DFT results

## TaSi3C4 (Amm2, #38), neutral missing Ta atom, periodic cell with 32 atoms
r²SCAN results
average outward displacement of the defect's nearest neighbors: 0.080 angstrom
maximum host-atom displacement: 0.155 angstrom